Calculated properties

According to DFT-r2SCAN, Ti3Rh3Ga2 [R3m] has an average volume per atom of 14.5 Å^3/atom.
At the DFT-r2SCAN level, Sc5NiZn4 [P4/mmm] shows a L* of 72, a color coordinate a* of 1, a CIELAB b* of 0.00 and a CIELAB chroma C* of 1.
According to DFT-r2SCAN, Ba2TaO5 [Pnma] has an energy separation between the spin-up and spin-down valence band maxima of 0.14 eV and a fully spin-polarised energy range at the bottom of the conduction band of 3.99 eV.
According to r²SCAN+rVV10, C3H10N10O2 [P-1] has a H–N nearest-neighbor distance of 1.01 Å, a C–H nearest-neighbor distance of 1.09 Å, an O–N nearest-neighbor distance of 1.25 Å, a nearest-neighbour N–N distance of 1.30 Å and a C–N nearest-neighbor distance of 1.32 Å.
According to DFT-r2SCAN, MgNb2S4 [Pnnm] has an electron effective mass along the b axis of 0.46 m0, an electron m* (∥ a) of 0.84 m0 and an electron effective mass along [001] of 0.90 m0.
According to DFT-r2SCAN, Pd8In2P [P4/mmm] has an unscreened plasma frequency of 3.71 eV, a Fermi velocity v_F (rms) of 5.85 ×10⁵ m/s, a resistivity–mean free path product (ρλ) of 22.6 ×10⁻¹⁶ Ω m², a ħω_p,min of 2.79 eV, a max. plasma freq. of 4.09 eV and a product of resistivity and electron mean free path along the most favourable axis of 19.2 ×10⁻¹⁶ Ω m².
At the r²SCAN+rVV10 level, the 121Sb Mössbauer spectrum of La6Sb2PSe3 [C2/m] shows a Sb isomer shift relative to InSb of 1.16 mm/s, a quadrupole coupling eQV_zz at the Sb site of -0.62 mm/s, a principal EFG component V_zz at the Sb site of 1.41 ×10²¹ V/m² and a η of the EFG at Sb of 0.13.
According to DFT-HSE06, ZnNiF5 [P21/c] has a calculated band gap of 3.18 eV.
At the DFT-r2SCAN level, Ho6WO12 [R-3] shows a hole effective mass in the ab plane of 2.6 m0 and an effective hole mass along the crystallographic c axis of 8.3 m0.
According to r²SCAN+rVV10, RbSbP2S6 [P21] has a size of the Sb NMR quadrupolar coupling C_Q of 192 MHz and a highest-frequency Sb NQR line of 57.2 MHz.
According to r²SCAN+rVV10 shifted to the HSE06 gap, PtCr2O8 [C2/m] has a RI at 589 nm (along c) of 2.64, a refractive index at 589 nm for light polarized along a of 2.78 and a refractive index for 589 nm light polarised parallel to the b-axis of 2.89.
At the DFT-r2SCAN level, Sc3Cu8 [C2/m] shows a nearest-neighbour Cu–Cu distance of 2.61 Å and a Sc–Cu nearest-neighbor distance of 2.66 Å.
According to DFT-r2SCAN, ZnInAl [P21/m] has an interband part of Im ε(ω) at a photon energy of 0.5 eV of 72, an interband part of Im ε(ω) at a photon energy of 0.75 eV of 64, an interband part of Im ε(ω) at a photon energy of 1 eV of 71, an interband part of Im ε(ω) at a photon energy of 1.25 eV of 60, an interband part of Im ε(ω) at a photon energy of 1.5 eV of 59 and an interband part of Im ε(ω) at a photon energy of 2 eV of 34.
At the DFT-r2SCAN level, MnNiSb2 [P-3m1] shows a 5p orbital population per Sb atom (occupied states) of 3.6 and an occupied Sb 5p band centre relative to E_F of -3.76 eV.
At the r²SCAN+rVV10 level, C20H22N4O6S2 [P-1] shows a 2p orbital population per C atom (occupied states) of 2.8, a VBM-referenced center of mass of the occupied C 2p partial DOS of -5.16 eV, a 1s orbital population per H atom (occupied states) of 0.6, a VBM-referenced center of mass of the occupied H 1s partial DOS of -5.79 eV, a 2p orbital population per O atom (occupied states) of 4.7 and a VBM-referenced center of mass of the occupied O 2p partial DOS of -3.72 eV.
At the r²SCAN+U level, Bi2NiGaO6 [R3] shows a m_e* in the ab plane of 4.2 m0 and an electron effective mass along [001] of 3.8 m0.
According to r²SCAN+SOC, Na2LiIrH6 [P-3m1] has an energy separation of the spin-split valence bands of 0.00 meV, a valence-band spin-splitting coefficient α of 0.00 eV Å, a conduction band spin-splitting energy of 0.00 meV and a CB spin-splitting coefficient α of 0.00 eV Å.
At the DFT-r2SCAN level, ZrRuC [P-62m] shows a Ru–C nearest-neighbor distance of 2.24 Å and a Zr–C nearest-neighbor distance of 2.52 Å.
At the DFT-r2SCAN level, K2Cu(SeO4)2 [P-1] shows a magnetic moment on the copper atom of 0.68 μ_B.
At the DFT-r2SCAN level, V3MoS6 [P6322] shows a V–S nearest-neighbor distance of 2.36 Å and a Mo–S nearest-neighbor distance of 2.42 Å.
According to DFT-r2SCAN, the 193Ir Mössbauer spectrum of Na2SnIr2S6 [C2/m] has an isomer shift (IS) at the Ir site relative to Ir metal of -0.88 mm/s.
At the DFT-r2SCAN level, La2Rh3Ge [R-3m] (remark: metallic, and in good metals electrons carry most of the heat) shows an electronic thermal conductivity from the Wiedemann–Franz law at 300 K of 25 W/m-K, a bulk modulus divided by modulus of rigidity of 3.59, a compressional wave velocity of 4.28 km s⁻¹, a sound velocity v_T (shear mode) of 1.93 km s⁻¹, a mean acoustic wave velocity of 2.18 km s⁻¹, a Debye temp. of 243 K and a κ_ph,min of 0.64 W/m-K.
According to DFT-r2SCAN, La3Co2Sn3 [C2/m] has a density of states at the Fermi energy including spin-orbit interaction of 0.50 per eV per atom.
At the r²SCAN+rVV10 level, Pu(IO3)4 [P42/n] shows a ρ of 6.24 g/cm3.